Calculated properties

With DFT (r2SCAN), we obtain for InGaO3 in Cm, no. 8 a mean electron effective mass of 0.21 m_e.
With DFT (PBE), we obtain for ordered Cd0.2Zn0.8Se in I-4m2, no. 119 (+1.2% biaxial strain in the (001) plane) a mean electron effective mass of 0.08 m_e.
Calculations on double perovskite Ba2ZnMoO6 (-2.25% biaxial strain in the (001) plane) with DFT (PBEsol) yield a mean electron effective mass of 1.43 m_e.
Calculations on cubic perovskite LaAlO3 (+3% uniaxial strain along [110]) with DFT (PBE) yield a mean electron effective mass of 0.57 m_e.
With PBE+D3(BJ), we obtain for ordered MoS1.25Se0.75 in P3m1, no. 156 (-1% biaxial strain in the (0001) plane) a mean electron effective mass of 0.59 m_e.
Calculations on tetragonal perovskite BaTiO3 (-1% uniaxial strain along [100]) with DFT (r2SCAN) (remark: doubtful) yield a mean electron effective mass of 0.67 m_e. Experimentally, BaTiO3 (P4mm) has an electron mass of 6.5 m_e (n-type).
Calculations on TaNb2VO10 in Pm, no. 6 with DFT (r2SCAN) yield a mean electron effective mass of 1.96 m_e.
Calculations on AlPb2TaO6 in Amm2 with r²SCAN+rVV10 (remark: doubtful) yield a mean electron effective mass of 0.47 m_e.